Calculated properties

GdKTe2 (space group R-3m, no. 166), +0.8% uniaxial strain along [0001]
functional: r2SCAN+SOC
magnetic moment: 1.74 μB/atom

Co2FePd5 (space group I4/mmm)
functional: r2SCAN meta-GGA
magnetic moment: 1.14 μB/atom

NiO (space group Fm-3m)
functional: HSE06 hybrid DFT
remark: not the ground state
magnetic moment: 1.00 μB/atom

LaGdLu2Co4Si4 (space group Imm2)
functional: DFT (PBEsol)
magnetic moment: 0.61 μB/atom

VHf3P4 (space group P3m1, no. 156), on the lattice of Hf3TiP4
functional: TM
magnetic moment: 0.10 μB/atom

InAl2Co6Hf3 (space group Immm, no. 71)
functional: HSEsol
magnetic moment: 0.64 μB/atom

RuRb2Br6 (space group Fm-3m, no. 225)
functional: OFR2
magnetic moment: 0.22 μB/atom

Ir10CrTa (space group C2/m, no. 12)
functional: DFT-LDA
magnetic moment: 0.05 μB/atom

Ruddlesden-Popper Fe2Sr3O6, +4.5% shear strain between [001] and [110]
functional: HSE06 hybrid DFT
remark: not the ground state
magnetic moment: 0.91 μB/atom

InMn2AgTe4 (space group I-42m, no. 121)
functional: r2SCAN meta-GGA
magnetic moment: 0.00 μB/atom

LiEuSF (space group P4/nmm, no. 129)
functional: DFT (PBEsol)
magnetic moment: 1.75 μB/atom

Ga4Co6VMn (space group C2/m, no. 12)
functional: PBEsol+SOC
magnetic moment: 0.52 μB/atom

IrFrF6 (space group R-3, no. 148)
functional: HSE06 hybrid DFT
magnetic moment: 0.25 μB/atom

FeZnSb (space group P4/nmm, no. 129), on the lattice of CuFeSb
functional: r2SCAN+rVV10
magnetic moment: 0.92 μB/atom

Al4Cr5Si (space group P4/mmm, no. 123)
functional: r2SCAN meta-GGA
magnetic moment: 1.31 μB/atom

CrS2 (space group Pa-3)
functional: DFT (PBEsol)
magnetic moment: 0.68 μB/atom

ordered VS1.5Te0.5 (space group P3m1, no. 156)
functional: OFR2
magnetic moment: 0.38 μB/atom

manganese aluminum boride MAB phase, -1% uniaxial strain along [100]
functional: r2SCAN+rVV10
magnetic moment: 0.19 μB/atom

Fe2Pb2OS2F2 (space group I4/mmm, no. 139)
functional: HSE06 hybrid DFT
magnetic moment: 0.89 μB/atom

Fe8Pd (space group I4/mmm, no. 139)
functional: optB88-vdW
magnetic moment: 2.30 μB/atom

L12-ordered PtFe3, +2.4% biaxial strain in the (110) plane
functional: DFT (PBEsol)
magnetic moment: 2.10 μB/atom
expt.: unstrained PtFe3 (Cu3Au (L1_2) type, ordered, Pm-3m): saturation moment per atom 2.2 μB (extrapolated to 0 K, magnetization)

Ta2Fe2TeSe5 (space group Pm, no. 6)
functional: rVV10
remark: not the ground state
magnetic moment: 0.34 μB/atom

VAgBaNaSe4 (space group I-4, no. 82)
functional: MGGAC
magnetic moment: 0.12 μB/atom

CoAu2Sr2O2S2 (space group I4/mmm, no. 139)
functional: r2SCAN meta-GGA
magnetic moment: 0.30 μB/atom